Calculated properties

Y2TlP3 (P-6m2) by DFT (PBEsol) → DOS within ~0.2 eV of E_F 0.284 states/eV per atom
ZrVMo2Si4 (Pmm2), using the ZrTiMo2Si4 cell parameters by optB88-vdW → DOS within ~0.2 eV of E_F 0.664 states/eV per atom
Zr4NbN5 (R-3m) by DFT-LDA → DOS within ~0.2 eV of E_F 0.378 states/eV per atom
NiSc (Pm-3m), using the NiTi cell parameters by r2SCAN meta-GGA → DOS within ~0.2 eV of E_F 0.542 states/eV per atom, average Fermi velocity 6.998 10⁵ m/s, maximum local spin moment 0.000 μ_B
tetragonal BaNi2As2 (I4/mmm), at p = 3 GPa by DFT (PBE) → DOS within ~0.2 eV of E_F 0.766 states/eV per atom
TaNbAsP (Imm2), -2.4% biaxial strain in the (100) plane, other dimensions held by DFT (PBEsol) (remark: doubtful: the k-mesh, or the interpolation on it, may be too coarse) → DOS within ~0.2 eV of E_F 0.138 states/eV per atom
W4SiGe5 (Imm2) by DFT (PBE) (remark: doubtful) → DOS within ~0.2 eV of E_F 0.680 states/eV per atom
manganese nickel nitride (Pm-3m) by r2SCAN meta-GGA → DOS within ~0.2 eV of E_F 0.482 states/eV per atom, spin polarisation in the vicinity of the Fermi level 2.62 %